Simulation summary

Compound, Symmetry, Functional, Formation energy [eV atom⁻¹]
BiSbBr2F4, P1, r²SCAN+rVV10, -1.93